Computed values

SrCoNbO<sub>5</sub> [#15] by r2SCAN+U -> magnetic moment 0.00 μB per atom
Sm<sub>2</sub>AlGe<sub>3</sub> [#62] by DFT-r2SCAN -> electrons per atom (filled shells, Ge 4p) 2.9, band centre from the Fermi level (filled shells, Ge 4p) -3.05 eV
Li2HfSe2S [Immm] by DFT-HSE06 -> calculated band gap 1.60 eV
NbFe<sub>2</sub>Pt<sub>3</sub> [#123] by DFT-r2SCAN -> permittivity at 633 nm (ε1) -6.4, permittivity at 633 nm (ε2) 32
NaCaLaCl<sub>6</sub> [#163] by r2SCAN+rVV10 -> volume 28.6 Å³ per atom
Zr<sub>6</sub>N<sub>5</sub> [#12] by DFT-r2SCAN -> elastic constant (C46) 12.9 GPa
BaSrSn [F-43m] by DFT-r2SCAN -> electron effective mass 0.97 electron masses
K<sub>2</sub>SrThS<sub>4</sub> [#10] by r2SCAN+rVV10 -> formation energy -2.10 eV per atom
barium monoferrite (BaFe<sub>2</sub>O<sub>4</sub>) [#36] by DFT-r2SCAN -> Neel temperature 909 K, mean field temperature 1560 K, Curie Weiss temperature -1490 K; vs measured: Néel temperature = 880 K (orthorhombic)
Co5Si [Cmmm] by DFT-r2SCAN -> interband ε2 (3 eV) 15, interband ε2 (5 eV) 6.0
Y4AgAl [P4/mmm] by DFT-r2SCAN -> states at the Fermi level per eV per atom of its element (Y 4d) 0.69, states at the Fermi level per eV per atom of its element (Ag 4d) 0.054, states at the Fermi level per eV per atom of its element (Al 3p) 0.27
Y<sub>2</sub>Pd<sub>4</sub>InGe<sub>3</sub> [#115] by DFT-r2SCAN -> elastic constant (C11) 158 GPa, elastic constant (C12) 78.4 GPa, elastic constant (C13) 111 GPa, elastic constant (C33) 165 GPa, elastic constant (C44) 38.5 GPa, elastic constant (C66) 36.5 GPa